{"formula": "P + Ar system (two neutral atoms in free space)", "case": "lowest potential curve found, separated-atom asymptote set to zero", "xc": "scalar-relativistic MP2", "remark": "not checked against measurements", "E_int at R = 2.8 Å [eV]": 0.342, "E_int at R = 3 Å [eV]": 0.165, "E_int at R = 3.25 Å [eV]": 0.056, "E_int at R = 3.5 Å [eV]": 0.010}
{"formula": "an isolated pair of neutral Sc and Ta atoms", "case": "lowest electronic state found, relative to the separate atoms", "xc": "scalar-relativistic LDA", "remark": "not checked against measurements; lacks spin-orbit coupling, which matters here", "E_int at R = 1 Å [eV]": 129.6, "E_int at R = 1.1 Å [eV]": 79.96, "E_int at R = 1.2 Å [eV]": 49.30, "E_int at R = 1.3 Å [eV]": 29.08, "E_int at R = 1.4 Å [eV]": 16.09, "E_int at R = 1.5 Å [eV]": 7.877}
{"formula": "He + Co system (two neutral atoms in free space)", "case": "lowest potential curve found, separated-atom asymptote set to zero", "xc": "scalar-relativistic ωB97M-V", "remark": "not checked against measurements", "E_int at R = 2 Å [eV]": 0.627, "E_int at R = 2.2 Å [eV]": 0.413, "E_int at R = 2.4 Å [eV]": 0.258, "E_int at R = 2.6 Å [eV]": 0.154, "E_int at R = 2.8 Å [eV]": 0.089}
{"formula": "Y + Sn system (two neutral atoms in free space)", "case": "lowest potential curve found, separated-atom asymptote set to zero", "xc": "scalar-relativistic Hartree-Fock", "remark": "not checked against measurements", "E_int at R = 2.2 Å [eV]": 2.758, "E_int at R = 2.4 Å [eV]": 0.506, "E_int at R = 2.6 Å [eV]": -0.741}
{"formula": "N + Pt system (two neutral atoms in free space)", "case": "lowest potential curve found, separated-atom asymptote set to zero", "xc": "scalar-relativistic PBE0", "remark": "not checked against measurements", "E_int at R = 0.2 Å [eV]": 8552.5, "E_int at R = 0.25 Å [eV]": 5270.6, "E_int at R = 0.3 Å [eV]": 3433.9, "E_int at R = 0.35 Å [eV]": 2302.1, "E_int at R = 0.4 Å [eV]": 1594.3, "E_int at R = 0.45 Å [eV]": 1138.6}
{"formula": "C + Al system (two neutral atoms in free space)", "case": "lowest potential curve found, separated-atom asymptote set to zero", "xc": "scalar-relativistic CCSD(T)", "remark": "not checked against measurements", "E_int at R = 1.3 Å [eV]": 4.618, "E_int at R = 1.4 Å [eV]": 1.605, "E_int at R = 1.5 Å [eV]": -0.373, "E_int at R = 1.6 Å [eV]": -1.821}
{"formula": "an isolated pair of neutral Ti and Nb atoms", "case": "lowest electronic state found, relative to the separate atoms", "xc": "scalar-relativistic Hartree-Fock", "remark": "not checked against measurements", "E_int at R = 2 Å [eV]": 2.674}
{"formula": "an isolated pair of neutral Cd and La atoms", "case": "lowest electronic state found, relative to the separate atoms", "xc": "scalar-relativistic MP2", "remark": "not checked against measurements", "E_int at R = 1 Å [eV]": 288.9, "E_int at R = 1.1 Å [eV]": 184.5, "E_int at R = 1.2 Å [eV]": 120.9, "E_int at R = 1.3 Å [eV]": 81.15, "E_int at R = 1.4 Å [eV]": 55.53, "E_int at R = 1.5 Å [eV]": 38.50}
{"formula": "Si + Ta system (two neutral atoms in free space)", "case": "lowest potential curve found, separated-atom asymptote set to zero", "xc": "scalar-relativistic r²SCAN", "remark": "not checked against measurements", "E_int at R = 0.25 Å [eV]": 9582.3, "E_int at R = 0.3 Å [eV]": 6079.2, "E_int at R = 0.35 Å [eV]": 4060.3, "E_int at R = 0.4 Å [eV]": 2822.8, "E_int at R = 0.45 Å [eV]": 2011.3, "E_int at R = 0.5 Å [eV]": 1452.8}
{"formula": "Ag + Os system (two neutral atoms in free space)", "case": "lowest potential curve found, separated-atom asymptote set to zero", "xc": "scalar-relativistic ωB97M-V", "remark": "not checked against measurements", "E_int at R = 0.9 Å [eV]": 423.8, "E_int at R = 1 Å [eV]": 259.3}
{"formula": "F + Si system (two neutral atoms in free space)", "case": "lowest potential curve found, separated-atom asymptote set to zero", "xc": "scalar-relativistic PBE0", "remark": "not checked against measurements", "E_int at R = 0.8 Å [eV]": 73.41, "E_int at R = 0.9 Å [eV]": 38.24, "E_int at R = 1 Å [eV]": 18.01, "E_int at R = 1.1 Å [eV]": 6.548, "E_int at R = 1.2 Å [eV]": 0.164, "E_int at R = 1.3 Å [eV]": -3.284}
{"formula": "Y + I system (two neutral atoms in free space)", "case": "lowest potential curve found, separated-atom asymptote set to zero", "xc": "scalar-relativistic CCSD(T)", "remark": "not checked against measurements", "E_int at R = 1.8 Å [eV]": 12.50, "E_int at R = 2 Å [eV]": 3.632, "E_int at R = 2.2 Å [eV]": -0.855, "E_int at R = 2.4 Å [eV]": -2.987}
{"formula": "Be + Cs system (two neutral atoms in free space)", "case": "lowest potential curve found, separated-atom asymptote set to zero", "xc": "scalar-relativistic r²SCAN", "remark": "not checked against measurements", "E_int at R = 0.4 Å [eV]": 905.1, "E_int at R = 0.45 Å [eV]": 679.3, "E_int at R = 0.5 Å [eV]": 518.2, "E_int at R = 0.6 Å [eV]": 309.7, "E_int at R = 0.7 Å [eV]": 192.8, "E_int at R = 0.8 Å [eV]": 126.3}
{"formula": "Co + Rb system (two neutral atoms in free space)", "case": "lowest potential curve found, separated-atom asymptote set to zero", "xc": "scalar-relativistic CCSD(T)", "remark": "not checked against measurements", "E_int at R = 0.8 Å [eV]": 300.5, "E_int at R = 0.9 Å [eV]": 174.6, "E_int at R = 1 Å [eV]": 105.3, "E_int at R = 1.1 Å [eV]": 65.32, "E_int at R = 1.2 Å [eV]": 41.18, "E_int at R = 1.3 Å [eV]": 26.10}
{"formula": "Fe + Tc system (two neutral atoms in free space)", "case": "lowest potential curve found, separated-atom asymptote set to zero", "xc": "scalar-relativistic PBE0", "remark": "not checked against measurements", "E_int at R = 0.25 Å [eV]": 11317.7, "E_int at R = 0.3 Å [eV]": 7313.3, "E_int at R = 0.35 Å [eV]": 4892.7, "E_int at R = 0.4 Å [eV]": 3408.5, "E_int at R = 0.45 Å [eV]": 2432.1, "E_int at R = 0.5 Å [eV]": 1778.6}
{"formula": "an isolated pair of neutral Zr and Bi atoms", "case": "lowest electronic state found, relative to the separate atoms", "xc": "scalar-relativistic LDA", "remark": "not checked against measurements; lacks spin-orbit coupling, which matters here", "E_int at R = 1.1 Å [eV]": 193.6, "E_int at R = 1.2 Å [eV]": 129.7, "E_int at R = 1.3 Å [eV]": 87.27, "E_int at R = 1.4 Å [eV]": 58.58, "E_int at R = 1.5 Å [eV]": 39.12, "E_int at R = 1.6 Å [eV]": 25.92}
{"formula": "K + Hf system (two neutral atoms in free space)", "case": "lowest potential curve found, separated-atom asymptote set to zero", "xc": "scalar-relativistic MP2", "remark": "not checked against measurements", "E_int at R = 0.45 Å [eV]": 2536.8, "E_int at R = 0.5 Å [eV]": 1809.5, "E_int at R = 0.6 Å [eV]": 989.5, "E_int at R = 0.7 Å [eV]": 582.8, "E_int at R = 0.8 Å [eV]": 353.8, "E_int at R = 0.9 Å [eV]": 219.3}
{"formula": "an isolated pair of neutral Sr and Tc atoms", "case": "lowest electronic state found, relative to the separate atoms", "xc": "scalar-relativistic MP2", "remark": "not checked against measurements; less sure, as one determinant describes the pair poorly", "E_int at R = 2 Å [eV]": 1.416, "E_int at R = 2.2 Å [eV]": 0.317}
{"formula": "Ne + Ti system (two neutral atoms in free space)", "case": "lowest potential curve found, separated-atom asymptote set to zero", "xc": "scalar-relativistic CCSD(T)", "remark": "not checked against measurements", "E_int at R = 0.9 Å [eV]": 69.48, "E_int at R = 1 Å [eV]": 46.89, "E_int at R = 1.1 Å [eV]": 31.19, "E_int at R = 1.2 Å [eV]": 20.37, "E_int at R = 1.3 Å [eV]": 13.18, "E_int at R = 1.4 Å [eV]": 8.548}
{"formula": "Zn + Te system (two neutral atoms in free space)", "case": "lowest potential curve found, separated-atom asymptote set to zero", "xc": "scalar-relativistic LDA", "remark": "not checked against measurements", "E_int at R = 2.2 Å [eV]": -1.539, "E_int at R = 2.4 Å [eV]": -1.581}
{"formula": "Fe + Ta system (two neutral atoms in free space)", "case": "lowest potential curve found, separated-atom asymptote set to zero", "xc": "scalar-relativistic MP2", "remark": "not checked against measurements; lacks spin-orbit coupling, which matters here; far from CCSD(T), as second order isn't enough", "E_int at R = 1.2 Å [eV]": 32.56, "E_int at R = 1.3 Å [eV]": 13.32, "E_int at R = 1.4 Å [eV]": 1.884, "E_int at R = 1.5 Å [eV]": -3.978}
{"formula": "Al + As system (two neutral atoms in free space)", "case": "lowest potential curve found, separated-atom asymptote set to zero", "xc": "scalar-relativistic r²SCAN", "remark": "not checked against measurements", "E_int at R = 1.8 Å [eV]": 0.299, "E_int at R = 2 Å [eV]": -1.502, "E_int at R = 2.2 Å [eV]": -2.183}
{"formula": "Fe + Rb system (two neutral atoms in free space)", "case": "lowest potential curve found, separated-atom asymptote set to zero", "xc": "scalar-relativistic ωB97M-V", "remark": "not checked against measurements", "E_int at R = 2 Å [eV]": 1.926, "E_int at R = 2.2 Å [eV]": 0.828, "E_int at R = 2.4 Å [eV]": 0.223, "E_int at R = 2.6 Å [eV]": -0.126}
{"formula": "an isolated pair of neutral S and Zn atoms", "case": "lowest electronic state found, relative to the separate atoms", "xc": "scalar-relativistic CCSD(T)", "remark": "not checked against measurements", "E_int at R = 1.1 Å [eV]": 40.78, "E_int at R = 1.2 Å [eV]": 25.97, "E_int at R = 1.3 Å [eV]": 16.07, "E_int at R = 1.4 Å [eV]": 9.446, "E_int at R = 1.5 Å [eV]": 5.062, "E_int at R = 1.6 Å [eV]": 2.237}
{"formula": "an isolated pair of neutral Pt atoms", "case": "lowest electronic state found, relative to the separate atoms", "xc": "scalar-relativistic PBE0", "remark": "not checked against measurements; lacks spin-orbit coupling, which matters here", "E_int at R = 2 Å [eV]": -1.172, "E_int at R = 2.2 Å [eV]": -2.751}
{"formula": "Kr + Hg system (two neutral atoms in free space)", "case": "lowest potential curve found, separated-atom asymptote set to zero", "xc": "scalar-relativistic PBE0", "remark": "not checked against measurements", "E_int at R = 0.35 Å [eV]": 9826.9, "E_int at R = 0.4 Å [eV]": 6785.9, "E_int at R = 0.45 Å [eV]": 4783.8, "E_int at R = 0.5 Å [eV]": 3403.4, "E_int at R = 0.6 Å [eV]": 1829.7, "E_int at R = 0.7 Å [eV]": 1067.3}
{"formula": "Br + Sn system (two neutral atoms in free space)", "case": "lowest potential curve found, separated-atom asymptote set to zero", "xc": "scalar-relativistic LDA", "remark": "not checked against measurements", "E_int at R = 0.7 Å [eV]": 863.6, "E_int at R = 0.8 Å [eV]": 526.0, "E_int at R = 0.9 Å [eV]": 321.1, "E_int at R = 1 Å [eV]": 200.5, "E_int at R = 1.1 Å [eV]": 128.6, "E_int at R = 1.2 Å [eV]": 84.09}
{"formula": "an isolated pair of neutral Cd and Ba atoms", "case": "lowest electronic state found, relative to the separate atoms", "xc": "scalar-relativistic r²SCAN", "remark": "not checked against measurements", "E_int at R = 2.4 Å [eV]": 2.070, "E_int at R = 2.6 Å [eV]": 1.113, "E_int at R = 2.8 Å [eV]": 0.491, "E_int at R = 3 Å [eV]": 0.172, "E_int at R = 3.25 Å [eV]": 0.023, "E_int at R = 3.5 Å [eV]": -0.094}
{"formula": "O + Ir system (two neutral atoms in free space)", "case": "lowest potential curve found, separated-atom asymptote set to zero", "xc": "scalar-relativistic r²SCAN", "remark": "not checked against measurements", "E_int at R = 0.2 Å [eV]": 9606.0, "E_int at R = 0.25 Å [eV]": 5914.9, "E_int at R = 0.3 Å [eV]": 3831.7, "E_int at R = 0.35 Å [eV]": 2554.8, "E_int at R = 0.4 Å [eV]": 1764.6, "E_int at R = 0.45 Å [eV]": 1257.2}
{"formula": "Fe + Zr system (two neutral atoms in free space)", "case": "lowest potential curve found, separated-atom asymptote set to zero", "xc": "scalar-relativistic LDA", "remark": "not checked against measurements", "E_int at R = 1.2 Å [eV]": 25.44, "E_int at R = 1.3 Å [eV]": 10.95, "E_int at R = 1.4 Å [eV]": 2.395, "E_int at R = 1.5 Å [eV]": -2.429, "E_int at R = 1.6 Å [eV]": -4.949, "E_int at R = 1.8 Å [eV]": -6.406}
{"formula": "an isolated pair of neutral Na and Xe atoms", "case": "lowest electronic state found, relative to the separate atoms", "xc": "scalar-relativistic Hartree-Fock", "remark": "not checked against measurements", "E_int at R = 3.25 Å [eV]": 0.239, "E_int at R = 3.5 Å [eV]": 0.166, "E_int at R = 3.75 Å [eV]": 0.117}
{"formula": "Kr + Tl system (two neutral atoms in free space)", "case": "lowest potential curve found, separated-atom asymptote set to zero", "xc": "scalar-relativistic MP2", "remark": "not checked against measurements; lacks spin-orbit coupling, which matters here", "E_int at R = 1.8 Å [eV]": 12.90, "E_int at R = 2 Å [eV]": 6.588, "E_int at R = 2.2 Å [eV]": 3.372, "E_int at R = 2.4 Å [eV]": 1.693, "E_int at R = 2.6 Å [eV]": 0.813, "E_int at R = 2.8 Å [eV]": 0.357}